As measured, Cu on Al2O3 (amorphous) has a Schottky barrier for electrons of 3.6 eV (ALD film on (100) Si, not crystallized, internal photoemission). Fm-3m Cu(110) on R-3c Al2O3(01-12) was studied in r2SCAN+rVV10 with HSE06 band edges (remark: this method failed a lab check: a barrier's change between two metals on one substrate), where its electron barrier equals 3.69 eV and its hole barrier equals 4.51 eV.
P21/m MoTe2(001) on Pmn21 Ag3PS4(110) was studied in r2SCAN+rVV10 with HSE06 band edges (remark: this method failed a lab check: a barrier's change between two metals on one substrate), where its electron barrier equals 1.69 eV and its hole barrier equals 0.604 eV.
Within r2SCAN+rVV10 with HSE06 band edges, a SrMg(100)/MoO$_3$(100) Schottky contact (remark: this method failed a lab check: a barrier's change between two metals on one substrate) is found to have an electron barrier of 0.118 eV and a hole barrier of 3.09 eV.
a ZrSi$_2$(001)/BaAgP(0001) Schottky contact, lattice match 2 was studied in r2SCAN+rVV10 with HSE06 band edges (remark: this method failed a lab check: a barrier's change between two metals on one substrate), where its electron barrier equals 0.948 eV and its hole barrier equals -0.213 eV.